First-principles data

1. half-Heusler MgCuSb, n-type carriers: HSE06 + SOC Seebeck coefficient S at T = 600 K and doping concentration 1e+18 cm⁻³ -1 uV/K, Seebeck coefficient S at T = 600 K and doping concentration 1e+19 cm⁻³ -1 uV/K, Seebeck coefficient S at T = 600 K and doping concentration 1e+20 cm⁻³ -4 uV/K, Seebeck coefficient S at T = 600 K and doping concentration 1e+21 cm⁻³ -21 uV/K